| Formula | Case | Theory | Remark | Formation energy in charge state -1 [eV] |
|---|---|---|---|---|
| amorphous indium gallium zinc oxide (In:Ga:Zn = 4:2:3 in atomic ratio) with interstitial chlorine | at a site where it rests at charge -1 as a chloride ion, with Cl bonded to Zn at 2.56 Å, In at 2.60 Å, Zn at 2.82 Å, In at 2.98 Å, Fermi level at the conduction band minimum, against ½Cl2 | DD-PBE0 | a learned potential made the glass; not checked against measurements; one site in one model; includes a lasting rearrangement of the glass | -0.62 |
| Cl at an interstitial site in amorphous Ga-Zn oxide (Ga:Zn = 1:5 at. ratio) | mean over 3 sites with 2 Zn around the defect's anion, Fermi level at the conduction band minimum, against ½Cl2 | HSE06 hybrid DFT | a learned potential made the glass; not checked against measurements | -1.64 |